Computed values

rhombohedral IrWB6 (space group R3m) by DFT-PBE => magnetic moment 0.00 μB per atom
NaLaNiRuO6 (space group P21) by r2SCAN+U => volume 11.6 Å³ per atom